First-principles data

Q: What does DFT-r2SCAN give for NiCr5S8 in P2/m (T/K = 600) (remark: metallic, and in good metals electrons carry most of the heat; the lattice part leaves out scattering by electrons, so may be too high)?
A: The lattice thermal conductivity within one 100 nm grain (a) is 2.0 W/(m K), the lattice thermal conductivity within one 100 nm grain (b) is 2.8 W/(m K) and the lattice thermal conductivity within one 100 nm grain (c) is 1.4 W/(m K).

Q: What does DFT-r2SCAN give for Ba2Gd(BO3)2Cl in P21/m (at 300 K)?
A: The lattice thermal conductivity within one 100 nm grain (a) is 1.1 W/(m K), the lattice thermal conductivity within one 100 nm grain (b) is 1.1 W/(m K) and the lattice thermal conductivity within one 100 nm grain (c) is 0.82 W/(m K).

Q: What does DFT-r2SCAN give for BaSiTeO6 in P-31c (at 300 K)?
A: The lattice thermal conductivity within one 100 nm grain (a) is 7.5 W/(m K), the lattice thermal conductivity within one 100 nm grain (b) is 7.5 W/(m K) and the lattice thermal conductivity within one 100 nm grain (c) is 3.0 W/(m K).

Task: estimate the r²SCAN+rVV10 result for ZnMnIn4S8 in Cm (T/K = 300).
Answer: lattice thermal conductivity within one 100 nm grain (a) 0.70 W/(m K), lattice thermal conductivity within one 100 nm grain (b) 4.5 W/(m K) and lattice thermal conductivity within one 100 nm grain (c) 3.9 W/(m K)